Computed values

compound  space group  case  method  remark  result
hexagonal GaN  -  scandium-on-gallium substitution next to a sulfur-on-nitrogen substitution (ScGa–SN), charge state +1  DFT (r2SCAN)  -  N Bader charge averaged over 3 atoms located 2.4 Å from the center of the defect -1.66 e; Ga Bader charge averaged over 3 atoms located 2.9 Å from the center of the defect 1.55 e; N Bader charge averaged over 4 atoms located 3.5 Å from the center of the defect -1.60 e; Bader charge of one N atom 3.7 Å from the defect center -1.66 e; Ga Bader charge averaged over 3 atoms located 3.8 Å from the center of the defect 1.59 e; Bader charge of one Ga atom 5.7 Å from the defect center 1.61 e
beta-Si3N4  P6_3/m  titanium-on-silicon substitution next to a carbon-on-silicon substitution (TiSi–CSi), charge state -2  DFT (r2SCAN)  the ground state's spin is unsure  Bader charge of one N atom 1.3 Å from the defect center -1.72 e; Bader charge of one N atom 2.1 Å from the defect center -1.89 e; Bader charge of one N atom 2.2 Å from the defect center -2.12 e; Bader charge of one Si atom 2.4 Å from the defect center 3.08 e; Bader charge of one N atom 2.4 Å from the defect center -1.88 e; Bader charge of one N atom 2.6 Å from the defect center -2.31 e